formula & symmetry & system & functional & remark & net magnetization [μB per atom] \\
\hline
BaIrH$_6$ & R$\bar{3}$m & - & GGA-PBEsol & - & 0.1 \\
CuF (cuprous fluoride) & I4/mmm & - & HSE & - & 0.0 \\
Er3InO & Pm-3m & on the lattice of Sc3InO & HSE & - & 1.8 \\
RhCo$_2$Al$_3$ & P4/mmm & - & HSE & - & 0.2 \\
CoPdNi2 & R3m & +2.4% biaxial strain in the (0001) plane & HSE & - & 1.0 \\
Co$_2$ZnSn & Fm$\bar{3}$m & biaxial ε$_∥$ = +2.4%, (110) plane & r²SCAN & - & 0.3 \\
V2S3Te & P3m1 & on the lattice of Ge2S3Te & GGA-PBEsol & - & 0.4 \\
CrC$_4$ & P4/mnc & - & HSE & doubtful & 0.6 \\
Fe$_2$Co$_3$Ge & P$\bar{3}$m1 & -3% [0001] uniaxial strain, lateral dimensions fixed & PBEsol+SOC & - & 1.6 \\
VMnIrNi & Pmmm & - & r2SCAN+rVV10 & doubtful & 0.6 \\
MgSc$_3$Mn$_2$ & P4/mmm & at the lattice parameters of MgSc$_3$Ru$_2$ & HSE & - & 1.1 \\
BaIrPdO$_6$ & P312 & biaxial ε$_∥$ = -2.4%, (0001) plane & HSE & - & 0.3 \\
CuF$_3$ (copper(III) fluoride) & C2/m & biaxial ε$_∥$ = -2.4%, (001) plane & rVV10 & - & 0.5 \\
defect chalcopyrite cobalt thiogallate & - & - & GGA-PBEsol & - & 0.4 \\
CaFeBiHfO$_6$ & R3 & - & MS-B86bl & not the ground state & 0.5 \\
La$_6$IrO$_{12}$ & R$\bar{3}$ & +2.4% [0001] uniaxial strain, lateral dimensions fixed & HSE & - & 0.2 \\
TiPdCuAu & I$\bar{4}$m2 & - & PBEsol+SOC & - & 0.1 \\
NiPt5Fe2 & I4/mmm & -3.6% biaxial strain in the (001) plane & GGA-PBEsol & - & 1.1 \\
ErNbAl4 & F-43m & - & GGA-PBEsol & - & 0.5 \\
Ga$_2$Mn$_2$YC & P4/mmm & - & r²SCAN & - & 0.9 \\
Rh$_5$Co & P4/mmm & - & optB88-vdW & - & 0.0 \\
Sc$_2$MnAgC & P4/mmm & ε_[001] = +1.5%, uniaxial & LDA & - & 0.0 \\
VZrS$_3$Se & Cm & - & PBEsol+SOC & - & 0.2 \\
ZrTiZn$_4$ & F$\bar{4}$3m & biaxial ε$_∥$ = +1.5%, (001) plane & r²SCAN & - & 0.4 \\